| crystal | space group | theory | mean electron effective mass [electron masses] |
|---|---|---|---|
| KMg$_{2}$P$_{2}$Rb | P4mm, No. 99 | r2SCAN+rVV10 | 0.24 |
| IrSSi | P2$_{1}$, No. 4 | r2SCAN | 1.80 |
| AgCuSe$_{4}$SnZn | I-4, No. 82 | r2SCAN+rVV10 | 0.05 |
| C16H12N2O4S | P-1 | r2SCAN+rVV10 | 2.20 |
| F$_{9}$Ni$_{2}$SrTl$_{3}$ | P-3m1, No. 164 | r2SCAN+U | 0.57 |
| Cl$_{8}$Mg$_{3}$Pb | R-3m, No. 166 | r2SCAN+rVV10 | 0.85 |
| CrF$_{6}$In$_{3}$ | P4/mnc, No. 128 | r2SCAN+U | 0.48 |
| Cl$_{2}$Gd$_{2}$O$_{7}$Ta$_{2}$ | C2/m, No. 12 | r2SCAN | 2.40 |
| CaGa$_{2}$Te$_{4}$ | Cccm, No. 66 | r2SCAN+rVV10 | 0.24 |
| C$_{2}$H$_{2}$CuN$_{3}$ | P-1, No. 2 | r2SCAN+rVV10 | 1.70 |
| Cu$_{2}$HfS$_{3}$ | C2/m, No. 12 | r2SCAN | 0.81 |
| RaNi4O8 | R-3m | r2SCAN+U | 3.20 |
| BaBrH | P4/nmm, No. 129 | r2SCAN+rVV10 | 0.52 |
| Cl$_{2}$FFr$_{3}$ | P-3m1, No. 164 | r2SCAN+rVV10 | 0.35 |
| CaNi$_{2}$O$_{5}$ | Pmmn, No. 59 | r2SCAN+U | 1.20 |
| BiXeF9 | P-1 | r2SCAN+rVV10 | 2.40 |